Calculated properties

* WMo6 (No. 139), (001) surface plane, thickness t = 11.0 Å: HISS WF 3.59 eV
* CuTiGe (I4/mmm), (001) surface, 13.0 Å film: LDA WF 3.73 eV